## tetragonal Zr<sub>8</sub>Ru<sub>3</sub>Zn (P4/mmm)
the RPA on a reaction (on r2SCAN's orbitals) results
exothermicity of H<sub>2</sub> uptake (RPA): 1.97 eV per molecule

## tetragonal CaZr<sub>2</sub>Ir<sub>2</sub> (I4/mmm)
the RPA on a reaction (on r2SCAN's orbitals) results
exothermicity of H<sub>2</sub> uptake (RPA): 2.31 eV per molecule

## tetragonal Nb<sub>3</sub>Au<sub>2</sub> (I4/mmm)
the RPA on a reaction (on r2SCAN's orbitals) results
exothermicity of H<sub>2</sub> uptake (RPA): 0.49 eV per molecule

## cubic Y<sub>4</sub>Si<sub>3</sub> (I-43d)
the RPA on a reaction (on r2SCAN's orbitals) results
exothermicity of H<sub>2</sub> uptake (RPA): 1.89 eV per molecule